Compound	Space group	Functional	Result
MOS structure with WC gate, 1.8 nm HfO2 dielectric and 0.7 nm SiO2 interlayer (1 Sc in the capping plane, 2 N in the O plane)	-	GGA-PBEsol	work of separation 6.84 J/m²
RuBa2	P-3m1, no. 164	GGA-PBE	net moment 0.00 μB/atom